Relaxed structures from a DFT study of B on C's site next to Sn on C's site in C (Fd-3m)

They can include metastable forms and reference structures, such as a clean host or a free molecule. Learned potentials proposed many of the starting structures, and made any amorphous part.

A periodic cell (BC254Sn, charge +1), relaxed in HSE06:
256
Lattice="-7.0907 7.0907 7.0907 7.0907 -7.0907 7.0907 7.0907 7.0907 -7.0907" pbc="T T T"
C 6.202 6.2 -6.199
C 5.318 7.089 -5.314
C 6.199 4.431 -4.431
C 4.432 6.204 -4.43
C 7.081 3.545 -3.546
C 5.315 5.318 -3.545
C 3.547 7.091 -3.546
C 2.663 2.659 -2.658
C 6.199 2.659 -2.659
C 4.431 4.428 -2.662
C 7.953 4.44 -2.651
C 6.198 6.208 -2.658
C 4.43 7.977 -2.661
C 3.548 1.775 -1.775
C 1.781 3.543 -1.768
C 5.315 3.546 -1.772
C 3.546 5.31 -1.781
C 7.077 5.326 -1.765
C 5.313 7.091 -1.774
C 3.541 8.861 -1.78
C 10.64 1.746 -1.74
C 8.825 3.558 -1.734
C 2.665 0.891 -0.886
C 6.202 0.892 -0.89
C 9.749 0.872 -0.87
C 0.913 2.655 -0.86
C 4.432 2.66 -0.887
C 7.96 2.652 -0.87
C 2.661 4.427 -0.888
C 6.198 4.432 -0.882
C 4.427 6.189 -0.901
C 2.648 7.969 -0.906
C 1.722 8.858 -0.051
C 0.006 -0.007 0.012
C 3.549 0.012 -0.01
C 7.097 0.012 -0.006
C 10.64 -0.011 0.012
C 1.788 1.773 0.014
C 5.318 1.776 -0.001
C 8.864 1.772 0.007
C 0.01 3.541 0.012
C 3.547 3.544 0.001
C 7.082 3.547 0.008
C 1.769 5.307 -0.004
C 5.313 5.316 0.001
C 3.537 7.059 -0.031
C 4.405 7.94 0.849
C 2.587 9.724 0.816
C 2.659 -0.871 0.873
C 6.216 -0.864 0.875
C 9.755 -0.887 0.891
C 0.89 0.887 0.892
C 4.433 0.892 0.884
C 7.981 0.892 0.888
C 11.524 0.883 0.893
C -0.884 2.657 0.893
C 2.666 2.658 0.893
C 6.201 2.66 0.889
C 9.749 2.659 0.891
C 0.886 4.425 0.891
C 4.43 4.429 0.887
C 7.972 4.432 0.892
C 2.648 6.185 0.879
C 6.2 6.205 0.89
C 0.863 7.965 0.875
C 0.87 11.522 0.873
C 3.331 8.696 1.606
C 3.55 -1.74 1.747
C 1.739 10.631 1.747
C 10.638 -1.775 1.776
C 7.141 -1.723 1.767
C 1.773 0.006 1.772
C 5.323 0.011 1.767
C 8.878 0.013 1.774
C 0.001 1.772 1.777
C 3.549 1.775 1.775
C 7.091 1.776 1.772
C 10.639 1.774 1.776
C -1.775 3.541 1.776
C 1.774 3.542 1.776
C 5.316 3.545 1.774
C 8.863 3.546 1.775
C -0.014 5.302 1.774
C 3.541 5.31 1.771
C 7.089 5.316 1.777
C 1.722 7.039 1.767
C 5.309 7.086 1.781
C -0.012 8.857 1.767
C -0.007 12.408 1.772
C 6.274 -2.588 2.634
C 2.587 7.907 2.634
C 9.754 -2.659 2.66
C 0.87 -0.871 2.653
C 4.434 -0.872 2.656
C 8.004 -0.86 2.656
C -0.89 0.889 2.66
C 2.658 0.89 2.66
C 6.206 0.892 2.657
C 9.757 0.893 2.659
C -2.659 2.658 2.66
C 0.886 2.658 2.661
C 4.432 2.659 2.659
C 7.977 2.66 2.659
C -0.894 4.424 2.659
C 2.658 4.427 2.66
C 6.203 4.429 2.66
C 0.859 6.176 2.656
C 4.429 6.194 2.662
C -0.893 7.974 2.657
C -2.66 9.749 2.659
C 0.872 9.746 2.656
C 7.111 -3.544 3.547
C 8.872 -1.769 3.543
C 5.344 -1.74 3.541
C -0.009 0.008 3.548
C 3.545 0.009 3.545
C 7.1 0.012 3.541
C -1.774 1.773 3.545
C 1.772 1.775 3.546
C 5.316 1.775 3.542
C 8.865 1.775 3.543
C -3.545 3.544 3.544
C -0.002 3.543 3.544
C 3.546 3.543 3.544
C 7.089 3.544 3.543
C -1.776 5.316 3.543
C 1.768 5.309 3.543
C 5.319 5.31 3.549
C -0.013 7.08 3.541
C 3.543 7.07 3.547
C 1.739 8.837 3.541
C -1.776 8.865 3.542
C -3.544 10.634 3.544
C 1.734 -1.735 3.559
B 3.196 -3.197 3.894
C 7.986 -2.657 4.434
C 2.65 -0.863 4.44
C 6.218 -0.871 4.432
C 9.752 -0.889 4.428
C 0.881 0.892 4.432
C 4.431 0.89 4.432
C 7.976 0.891 4.426
C -0.887 2.66 4.43
C 2.662 2.659 4.428
C 6.197 2.658 4.424
C 9.749 2.659 4.427
C -2.66 4.432 4.427
C 0.888 4.429 4.428
C 4.431 4.427 4.432
C 7.978 4.427 4.429
C -4.428 6.202 4.429
C -0.892 6.204 4.426
C 2.656 6.194 4.434
C 6.211 6.185 4.443
C -2.659 7.984 4.424
C 0.87 7.963 4.432
C 6.274 -4.458 4.503
C 4.493 -2.621 4.47
C 4.457 7.907 4.503
C 2.62 9.687 4.47
C 7.095 -1.773 5.318
C 1.764 0.013 5.326
C 5.318 0.006 5.317
C 8.859 -0.005 5.308
C -0.002 1.777 5.317
C 3.544 1.775 5.318
C 7.076 1.773 5.303
C -1.772 3.549 5.31
C 1.78 3.544 5.31
C 5.314 3.542 5.316
C 8.858 3.543 5.309
C -3.544 5.322 5.309
C 0.004 5.321 5.308
C 3.547 5.309 5.323
C 7.094 5.307 5.322
C -5.308 7.086 5.322
C -1.774 7.104 5.303
C 1.772 7.086 5.318
C -0.007 8.862 5.317
C 7.141 -5.324 5.368
C 5.344 -3.55 5.351
C 3.532 -1.735 5.356
C 5.323 7.039 5.368
C 6.216 -6.217 6.227
C 4.434 -4.435 6.219
C 2.65 -2.651 6.228
C 6.217 -2.659 6.22
C 0.88 -0.881 6.21
C 4.438 -0.871 6.221
C 7.976 -0.889 6.202
C -0.891 0.89 6.205
C 2.658 0.892 6.209
C 6.198 0.887 6.2
C -2.662 2.661 6.194
C 0.901 2.663 6.19
C 4.43 2.658 6.204
C 7.95 2.655 6.177
C -4.435 4.434 6.195
C -0.879 4.442 6.185
C 2.663 4.429 6.203
C 6.199 4.425 6.205
C -6.202 6.201 6.205
C -2.656 6.231 6.177
C 0.888 6.205 6.202
C 4.435 6.176 6.231
C -1.768 5.368 7.04
C 5.323 -5.324 7.103
C 3.545 -3.546 7.1
C 1.764 -1.765 7.104
C 5.318 -1.774 7.098
C -0.007 0.006 7.097
C 3.542 0.008 7.099
C 7.078 -0.007 7.084
C -1.782 1.781 7.086
C 1.773 1.777 7.092
C 5.313 1.772 7.089
C -3.548 3.547 7.07
C 3.546 3.543 7.092
C 7.078 3.541 7.081
C 0.031 3.553 7.059
C -5.319 5.318 7.086
C 1.783 5.321 7.087
C 5.317 5.302 7.105
C -0.85 2.685 7.94
C -2.634 4.503 7.907
C 4.431 -2.659 7.982
C 2.658 -0.882 7.983
C 6.198 -0.891 7.979
C 0.885 0.89 7.981
C 4.43 0.889 7.98
C 2.661 2.66 7.978
C 6.197 2.657 7.975
C 0.905 4.442 7.97
C 4.432 4.424 7.984
C -1.607 3.758 8.697
C 3.544 -1.773 8.866
C 1.773 0.001 8.868
C 5.313 -0.002 8.863
C 0.004 1.781 8.872
C 3.545 1.773 8.865
C 1.78 3.549 8.862
C 5.315 3.541 8.865
C 4.43 -0.887 9.749
C -4.47 4.469 9.688
C 2.662 -2.663 9.75
C 0.901 -0.902 9.754
C -0.85 0.849 9.776
C 2.661 0.887 9.751
Sn -2.732 2.731 9.822
C 0.896 2.661 9.752
C 1.78 -1.781 10.635
C 0.031 -0.032 10.644
C 3.546 0.001 10.634
C 1.78 1.771 10.64
C -1.607 1.606 10.85
C 0.905 0.878 11.533

A periodic cell (BC254Sn, net moment 1 μB), relaxed in HSE06:
256
Lattice="-7.0907 7.0907 7.0907 7.0907 -7.0907 7.0907 7.0907 7.0907 -7.0907" pbc="T T T"
C 6.202 6.2 -6.199
C 7.082 5.32 -5.317
C 5.317 7.09 -5.315
C 6.2 4.432 -4.431
C 4.432 6.204 -4.43
C 7.083 3.546 -3.544
C 5.316 5.318 -3.545
C 3.546 7.091 -3.547
C 2.663 2.659 -2.658
C 6.2 2.659 -2.658
C 4.431 4.427 -2.663
C 7.958 4.437 -2.653
C 6.199 6.208 -2.659
C 4.43 7.977 -2.662
C 9.685 2.619 -2.595
C 3.547 1.775 -1.774
C 7.082 1.773 -1.77
C 1.78 3.543 -1.769
C 5.316 3.545 -1.772
C 3.546 5.307 -1.783
C 7.081 5.322 -1.768
C 5.314 7.089 -1.776
C 3.542 8.861 -1.78
C 10.633 1.754 -1.744
C 8.821 3.541 -1.73
C 2.665 0.89 -0.885
C 6.202 0.891 -0.89
C 9.75 0.875 -0.871
C 0.912 2.656 -0.86
C 4.431 2.66 -0.886
C 7.952 2.658 -0.862
C 2.661 4.427 -0.889
C 6.199 4.431 -0.882
C 4.427 6.184 -0.906
C 2.648 7.968 -0.906
C 0.005 -0.006 0.011
C 3.547 0.011 -0.009
C 7.096 0.011 -0.005
C 10.638 -0.009 0.012
C 1.786 1.774 0.013
C 5.317 1.776 0
C 8.86 1.773 0.008
C 0.008 3.542 0.012
C 3.546 3.543 0.001
C 7.077 3.545 0.013
C 1.768 5.307 -0.004
C 5.314 5.314 -0.001
C 3.54 7.051 -0.039
C 1.725 8.86 -0.048
C 4.404 7.928 0.838
C 2.592 9.724 0.822
C 2.659 -0.872 0.875
C 6.214 -0.865 0.876
C 9.755 -0.886 0.891
C 0.889 0.888 0.892
C 4.432 0.891 0.885
C 7.98 0.891 0.889
C 11.523 0.884 0.892
C -0.885 2.658 0.892
C 2.665 2.658 0.893
C 6.198 2.66 0.893
C 9.749 2.659 0.891
C 0.885 4.425 0.891
C 4.43 4.428 0.887
C 7.973 4.431 0.892
C 2.648 6.184 0.878
C 6.202 6.202 0.888
C 0.864 7.966 0.876
C 0.871 11.522 0.875
C 3.34 8.68 1.59
C 10.638 -1.775 1.776
C 3.543 -1.745 1.754
C 7.139 -1.725 1.77
C 1.77 0.008 1.773
C 5.321 0.009 1.769
C 8.877 0.013 1.775
C -0.001 1.773 1.776
C 3.548 1.775 1.775
C 7.09 1.775 1.774
C 10.638 1.775 1.775
C -1.776 3.542 1.775
C 1.774 3.543 1.776
C 5.315 3.544 1.776
C 8.863 3.545 1.775
C -0.014 5.303 1.775
C 3.542 5.31 1.771
C 7.092 5.314 1.776
C 1.725 7.042 1.77
C 5.313 7.08 1.777
C -0.01 8.859 1.769
C -1.776 10.633 1.775
C 1.744 10.638 1.754
C 2.594 -2.595 2.62
C 6.269 -2.593 2.634
C 2.592 7.912 2.634
C 9.753 -2.659 2.66
C 0.861 -0.862 2.659
C 4.433 -0.875 2.658
C 8.003 -0.861 2.656
C -0.893 0.892 2.661
C 2.658 0.89 2.66
C 6.205 0.891 2.658
C 9.756 0.893 2.659
C -2.66 2.659 2.66
C 0.886 2.658 2.66
C 4.431 2.659 2.66
C 7.977 2.66 2.659
C -0.894 4.424 2.659
C 2.658 4.427 2.66
C 6.204 4.428 2.66
C 0.86 6.178 2.656
C 4.43 6.193 2.661
C -0.892 7.975 2.658
C -2.66 9.75 2.66
C 0.874 9.748 2.658
C 7.108 -3.545 3.546
C 8.87 -1.769 3.543
C 1.73 -1.731 3.541
C 5.336 -1.745 3.548
C -0.014 0.013 3.546
C 3.544 0.007 3.547
C 7.099 0.011 3.543
C -1.776 1.775 3.545
C 1.772 1.774 3.546
C 5.315 1.775 3.543
C 8.865 1.775 3.543
C -3.544 3.543 3.544
C -0.001 3.543 3.544
C 3.546 3.543 3.544
C 7.089 3.543 3.544
C -1.776 5.316 3.543
C 1.768 5.31 3.543
C 5.32 5.31 3.549
C -3.544 7.091 3.544
C -0.012 7.082 3.543
C 3.544 7.072 3.546
C 1.744 8.844 3.548
C -1.776 8.865 3.543
C -3.544 10.634 3.544
B 3.275 -3.276 3.816
C 7.984 -2.658 4.434
C 2.652 -0.869 4.438
C 6.215 -0.872 4.432
C 9.751 -0.889 4.427
C 0.882 0.891 4.432
C 4.431 0.89 4.432
C 7.976 0.89 4.426
C -0.887 2.66 4.429
C 2.663 2.659 4.427
C 6.197 2.658 4.425
C 9.749 2.659 4.428
C -2.66 4.432 4.428
C 0.889 4.429 4.427
C 4.431 4.427 4.432
C 7.979 4.427 4.43
C -4.427 6.201 4.43
C -0.891 6.205 4.426
C 2.657 6.196 4.434
C 6.212 6.184 4.442
C -2.659 7.983 4.425
C 0.871 7.965 4.432
C 6.269 -4.457 4.499
C 4.471 -2.595 4.496
C 4.456 7.912 4.499
C 5.336 -3.544 5.347
C 7.093 -1.773 5.319
C 1.768 0.009 5.323
C 5.317 0.008 5.321
C 8.859 -0.005 5.308
C 0.001 1.776 5.315
C 3.545 1.774 5.318
C 7.077 1.774 5.304
C -1.771 3.548 5.31
C 1.783 3.544 5.308
C 5.315 3.543 5.317
C 8.859 3.543 5.311
C -3.544 5.321 5.311
C 0.004 5.321 5.308
C 3.547 5.31 5.322
C 7.094 5.307 5.322
C -5.308 7.086 5.322
C -1.775 7.103 5.304
C 1.772 7.088 5.319
C 7.139 -5.322 5.366
C 3.549 -1.731 5.36
C 5.321 7.042 5.366
C 6.214 -6.215 6.226
C 4.433 -4.434 6.216
C 2.652 -2.653 6.223
C 6.215 -2.66 6.22
C 0.882 -0.883 6.208
C 4.431 -0.862 6.229
C 7.975 -0.89 6.202
C -0.888 0.887 6.202
C 2.659 0.891 6.209
C 6.198 0.888 6.201
C -2.661 2.66 6.194
C 0.906 2.662 6.185
C 4.43 2.658 6.204
C 7.951 2.656 6.178
C -4.434 4.433 6.197
C -0.878 4.442 6.185
C 2.663 4.429 6.202
C 6.199 4.425 6.205
C -6.202 6.201 6.206
C -2.656 6.23 6.178
C 0.889 6.206 6.202
C 4.434 6.178 6.231
C -1.77 5.365 7.042
C 5.321 -5.322 7.101
C 3.544 -3.545 7.099
C 1.768 -1.769 7.1
C 5.317 -1.771 7.099
C -0.004 0.003 7.094
C 3.545 0.013 7.104
C 7.079 -0.006 7.086
C -1.778 1.777 7.081
C 1.776 1.776 7.09
C 5.314 1.773 7.091
C -3.546 3.546 7.073
C 0.039 3.549 7.052
C 3.546 3.543 7.092
C 7.079 3.542 7.082
C -5.319 5.318 7.088
C 1.783 5.321 7.087
C 5.316 5.303 7.104
C -0.838 2.686 7.929
C -2.635 4.498 7.912
C 4.431 -2.659 7.981
C 2.659 -0.883 7.982
C 6.198 -0.89 7.98
C 0.888 0.887 7.979
C 4.429 0.892 7.983
C 2.661 2.66 7.978
C 6.198 2.658 7.976
C 0.906 4.442 7.969
C 4.432 4.424 7.984
C -1.59 3.75 8.681
C 3.545 -1.773 8.866
C 1.776 -0.002 8.867
C 5.314 0 8.865
C 0.01 1.777 8.868
C 3.546 1.775 8.866
C 1.78 3.548 8.862
C 4.43 -0.887 9.75
C 2.663 -2.664 9.751
C 0.906 -0.906 9.754
C -0.838 0.837 9.777
C 2.661 0.886 9.751
Sn -2.698 2.697 9.788
C 0.896 2.66 9.751
C 1.783 -1.784 10.635
C 0.039 -0.04 10.641
C 1.78 1.77 10.64
C -1.59 1.589 10.841
C 0.906 0.877 11.533

A periodic cell (BC254Sn, charge -1), relaxed in HSE06:
256
Lattice="-7.0907 7.0907 7.0907 7.0907 -7.0907 7.0907 7.0907 7.0907 -7.0907" pbc="T T T"
C 6.203 6.2 -6.198
C 7.084 5.321 -5.315
C 5.316 7.091 -5.315
C 6.2 4.432 -4.43
C 4.431 6.204 -4.431
C 7.082 3.548 -3.542
C 5.315 5.318 -3.546
C 3.547 7.092 -3.547
C 2.662 2.658 -2.658
C 6.2 2.659 -2.659
C 4.43 4.425 -2.665
C 6.198 6.208 -2.66
C 4.431 7.977 -2.662
C 9.692 2.685 -2.602
C 7.956 4.442 -2.65
C 3.547 1.774 -1.773
C 7.085 1.776 -1.77
C 10.629 1.764 -1.75
C 1.78 3.543 -1.767
C 5.316 3.543 -1.774
C 3.546 5.306 -1.785
C 7.08 5.323 -1.768
C 5.315 7.088 -1.778
C 3.542 8.861 -1.78
C 8.819 3.547 -1.729
C 2.665 0.888 -0.882
C 6.203 0.892 -0.89
C 9.742 0.888 -0.874
C 0.917 2.654 -0.854
C 4.431 2.659 -0.886
C 7.953 2.662 -0.862
C 2.661 4.426 -0.889
C 6.198 4.428 -0.885
C 4.428 6.18 -0.91
C 2.648 7.968 -0.906
C 0.004 -0.004 0.01
C 3.548 0.007 -0.003
C 7.094 0.011 -0.004
C 10.637 -0.005 0.009
C 1.79 1.775 0.018
C 5.317 1.775 0.001
C 8.856 1.774 0.01
C 0.004 3.543 0.009
C 3.547 3.543 0.002
C 7.077 3.544 0.012
C 1.768 5.308 -0.004
C 5.316 5.308 -0.006
C 3.544 7.047 -0.044
C 1.724 8.863 -0.047
C 4.405 7.92 0.829
C 2.597 9.724 0.825
C 2.658 -0.88 0.886
C 6.213 -0.866 0.876
C 9.754 -0.884 0.889
C 0.89 0.888 0.893
C 4.433 0.89 0.886
C 7.978 0.892 0.89
C 11.523 0.885 0.89
C -0.886 2.658 0.89
C 2.668 2.657 0.896
C 6.198 2.66 0.893
C 9.749 2.659 0.89
C 0.883 4.426 0.889
C 4.431 4.428 0.886
C 7.974 4.429 0.892
C 2.65 6.185 0.878
C 6.202 6.192 0.88
C 0.866 7.968 0.877
C 0.88 11.523 0.886
C 3.344 8.677 1.572
C 3.544 -1.756 1.772
C 10.638 -1.774 1.775
C 7.134 -1.728 1.772
C 1.769 0.007 1.776
C 5.32 0.008 1.77
C 8.875 0.013 1.775
C -0.001 1.774 1.775
C 3.549 1.775 1.777
C 7.089 1.774 1.775
C 10.638 1.774 1.775
C -1.775 3.542 1.775
C 1.774 3.543 1.775
C 5.316 3.544 1.776
C 8.864 3.543 1.775
C -0.013 5.306 1.775
C 3.543 5.311 1.772
C 7.095 5.31 1.775
C 1.728 7.047 1.772
C -1.775 7.092 1.775
C 5.326 7.068 1.767
C -0.009 8.861 1.77
C -1.775 10.632 1.777
C 1.756 10.637 1.772
C 6.261 -2.602 2.633
C 2.601 7.92 2.633
C 9.753 -2.659 2.659
C 2.597 -2.598 2.685
C 0.86 -0.861 2.663
C 4.431 -0.876 2.659
C 8 -0.863 2.656
C -0.893 0.893 2.661
C 2.658 0.89 2.661
C 6.204 0.89 2.659
C 9.756 0.892 2.658
C -2.659 2.658 2.659
C 0.886 2.659 2.66
C 4.432 2.659 2.66
C 7.977 2.659 2.66
C -0.893 4.425 2.658
C 2.658 4.428 2.659
C 6.205 4.428 2.66
C -2.659 6.204 2.66
C 0.862 6.18 2.656
C 4.432 6.196 2.661
C -0.89 7.977 2.659
C -2.66 9.749 2.66
C 0.875 9.75 2.659
C 5.316 -1.758 3.544
C 8.873 -1.766 3.544
C 1.724 -1.725 3.546
C -0.015 0.014 3.545
C 3.542 0.008 3.548
C 7.093 0.005 3.543
C -1.775 1.775 3.544
C 1.772 1.775 3.545
C 5.315 1.774 3.543
C 8.863 1.773 3.543
C -3.542 3.541 3.543
C -0.002 3.543 3.544
C 3.548 3.544 3.544
C 7.09 3.543 3.545
C -1.774 5.318 3.543
C 1.766 5.308 3.544
C 5.321 5.311 3.549
C -3.544 7.091 3.545
C -0.006 7.088 3.543
C -1.775 8.866 3.543
C 1.758 8.865 3.544
C -3.544 10.633 3.544
C 7.112 -3.539 3.554
C 3.539 7.068 3.554
C 3.344 -3.344 3.732
C 7.989 -2.652 4.431
C 2.648 -0.866 4.441
C 6.204 -0.882 4.432
C 9.753 -0.888 4.426
C 0.882 0.892 4.431
C 4.431 0.89 4.432
C 7.973 0.887 4.426
C -0.887 2.659 4.428
C 2.665 2.66 4.426
C 6.197 2.658 4.426
C 9.749 2.658 4.428
C -2.658 4.432 4.428
C 0.887 4.428 4.426
C 4.432 4.428 4.433
C 7.981 4.425 4.431
C -4.426 6.2 4.431
C -0.888 6.208 4.426
C 2.652 6.192 4.431
C 6.213 6.185 4.441
C -2.658 7.983 4.426
C 0.881 7.977 4.432
C 6.286 -4.423 4.514
C 4.405 -2.602 4.489
C 4.422 7.895 4.514
C 5.326 -3.539 5.341
C 7.09 -1.773 5.318
C 1.767 0.011 5.323
C 5.315 0.005 5.321
C 8.858 -0.004 5.308
C 0.002 1.776 5.313
C 3.547 1.774 5.317
C 7.076 1.773 5.304
C -1.771 3.548 5.31
C 1.784 3.544 5.306
C 5.316 3.543 5.318
C 8.859 3.542 5.312
C -3.543 5.322 5.312
C 0.004 5.323 5.308
C 3.547 5.31 5.323
C 7.094 5.308 5.322
C -5.309 7.087 5.322
C -1.774 7.105 5.304
C 1.772 7.091 5.318
C 7.14 -5.31 5.368
C 3.544 -1.728 5.362
C 5.31 7.041 5.368
C 6.213 -6.213 6.224
C 4.432 -4.433 6.213
C 2.65 -2.65 6.224
C 6.202 -2.652 6.217
C 0.882 -0.883 6.207
C 4.428 -0.863 6.229
C 7.973 -0.889 6.201
C -0.887 0.886 6.2
C 2.662 0.892 6.206
C 6.198 0.887 6.201
C -2.66 2.659 6.194
C 0.91 2.662 6.181
C 4.431 2.659 6.205
C 7.951 2.655 6.179
C -4.433 4.432 6.199
C -0.878 4.442 6.184
C 2.664 4.429 6.202
C 6.203 4.425 6.209
C -6.202 6.201 6.208
C -2.655 6.23 6.179
C 0.889 6.208 6.201
C 4.436 6.173 6.236
C 0.043 3.547 7.047
C -1.773 5.366 7.043
C 5.321 -5.321 7.098
C 3.543 -3.544 7.098
C 1.768 -1.769 7.101
C 5.316 -1.766 7.101
C -0.001 0.001 7.091
C 3.546 0.013 7.103
C 7.08 -0.004 7.086
C -1.775 1.774 7.077
C 1.782 1.774 7.084
C 5.315 1.773 7.091
C -3.547 3.546 7.074
C 3.547 3.543 7.093
C 7.084 3.542 7.087
C -5.317 5.317 7.092
C 1.782 5.322 7.087
C 5.316 5.3 7.109
C -0.83 2.685 7.92
C -2.634 4.493 7.916
C 4.431 -2.659 7.981
C 2.661 -0.884 7.982
C 6.198 -0.888 7.981
C 0.898 0.888 7.97
C 4.43 0.892 7.984
C 2.662 2.659 7.977
C 6.2 2.658 7.977
C 0.905 4.44 7.969
C 4.433 4.423 7.986
C -1.587 3.746 8.663
C 3.547 -1.774 8.866
C 1.78 -0.005 8.866
C 0.022 1.764 8.857
C 3.547 1.774 8.866
C 1.779 3.547 8.862
C -0.805 0.804 9.741
C 2.668 -2.668 9.752
C 0.917 -0.918 9.755
C 2.662 0.885 9.751
Sn -2.638 2.637 9.772
C 0.894 2.658 9.751
C 1.79 -1.79 10.634
C 0.049 -0.05 10.629
C 1.779 1.769 10.64
B -1.555 1.554 10.855
C 0.905 0.877 11.532
